DFT results

r2SCAN+rVV10 gives Rb2Ga2Sb2Se in #12 a Vzz at the Rb nucleus of 4.11 ×10²¹ V/m², a quadrupole asymmetry parameter for rubidium of 0.59, an absolute value of the nuclear quadrupole coupling constant of rubidium of 13.3 MHz, a highest nuclear quadrupole resonance frequency of rubidium of 7.00 MHz, a Vzz at the Ga nucleus of 4.90 ×10²¹ V/m² and a quadrupole asymmetry parameter for gallium of 0.28.
r2SCAN+rVV10 gives KAg2OsCl8 in #2 a CBM effective mass of 6.00 m₀.
DFT-r2SCAN predicts that TiPd9Sn2 in P4/mmm has a Fermi-level density of states g(EF) in the presence of SOC of 0.21 per eV per atom.
DFT-r2SCAN predicts that Ru2HfAl in P4/mmm has a formation energy from the elements of -0.8 eV atom⁻¹.
DFT-r2SCAN gives MgZr3Fe8 in #160 a net magnetization of 0.96 T and an electron spin polarisation at εF of -8 %.
DFT-r2SCAN predicts that Mg3Co3Si8 in F-43m has a Co 3d partial density of states at the Fermi level per eV per Co atom of 0.55 and a Si 3p partial density of states at the Fermi level per eV per Si atom of 0.33.
DFT-r2SCAN gives BaMg2N2 in I4/mmm a mean atoms-in-molecules (AIM) basin volume for Ba of 25.8 Å3, a mean atoms-in-molecules (AIM) basin volume for Mg of 5.0 Å3 and a mean atoms-in-molecules (AIM) basin volume for N of 21.6 Å3.
r2SCAN+rVV10 gives AgZn2InTe4 in #121 an energy separation ΔE to the next valence band of 0.00 eV.